Computed values

We ran TASK on an O vacancy near the interface between amorphous Al2O3 and monolayer WSe2, Al2O3 on top (distance to interface 1 = 4.8 Å, in a-Al2O3, Al coordination number 3) (remark: one site in one model; a metastable level in HSE06; the same calculation in HSE06 missed its lab check) and found that its E(+1/0) − E_v, 1L-WSe2 is 0.30 eV.